Calculated properties

Formula	Symmetry	Case	Theory	Result
lutetium scandium oxide (Lu3ScO6)	R-3	-	r²SCAN	conduction-band effective mass 0.47 mₑ
bismuth thallium iron oxide (BiTl2FeO6)	P1	spins up-up-down	HSE	highest spin magnetic moment among all atomic sites 4.004 μB; energy referenced to the calculation started from parallel spins -9.672 meV per Fe atom
potassium rubidium lithium telluride (KRb3Li4Te4)	I4mm	-0.5% biaxial strain in the (001) plane	HISS	conduction-band effective mass 0.26 mₑ
lead tin mercury sulfide (Pb3SnHgS5)	R3m	-	PET-OMat-S (machine-learned potential)	cell volume per atom 25.5 Å^3/atom
Zn4HgS2Te3	Cm	-	r²SCAN	calculated min. direct gap 1.059 eV
β-aluminum titanate	-	+1% uniaxial strain along [001]	MACE-MPA-0 (machine-learned potential)	strain energy per atom 0.554 meV/atom; σ (uniaxial, tension positive) 1.675 GPa
Ir2Ni	P-3m1	-	PBEsol+SOC	electronic density of states near the Fermi level (within about 0.2 eV) 1.330 states/eV per atom; ⟨vF⟩ 3.627 10⁵ m/s
Cu2ZnSnSe2Te2	C2	+1.5% uniaxial strain along [001]	GGA-PBEsol	electronic density of states near the Fermi level (within about 0.2 eV) 0.083 states/eV per atom; strain energy per atom 0.699 meV/atom; σ (uniaxial, tension positive) 0.620 GPa